First-principles data

PW91 predicts that Pt2GeSi (Pmn2_1) ((010) biaxial strain, ε = +2%) has a density of states at the Fermi level of 0.246 states/eV per atom.